Computed values

Task: estimate the RPBE result for orthorhombic AcPtInSn2(112) (Imm2).
Answer: E_ads of CH3 (RPBE) 0.90 eV, E_ad of C using RPBE 3.61 eV and RPBE-calculated ΔE_ads(C) − ΔE_ads(CH3) 2.71 eV

Task: estimate the RPBE result for the (001) surface of EuIr2As2 (P4/nmm).
Answer: E_ads of CH3 (RPBE) 0.50 eV, E_ad of C using RPBE 2.83 eV and RPBE-calculated ΔE_ads(C) − ΔE_ads(CH3) 2.33 eV

Q: What does RPBE give for tetragonal Gd2Co3P4(001) (P-4m2)?
A: The E_ads of CH3 (RPBE) is 0.44 eV, the E_ad of C using RPBE is 2.52 eV and the RPBE-calculated ΔE_ads(C) − ΔE_ads(CH3) is 2.08 eV.

Task: estimate the RPBE result for tetragonal PrNi2Sb2(100) (P4/nmm).
Answer: E_ads of CH3 (RPBE) 0.57 eV, E_ad of C using RPBE 2.84 eV and RPBE-calculated ΔE_ads(C) − ΔE_ads(CH3) 2.27 eV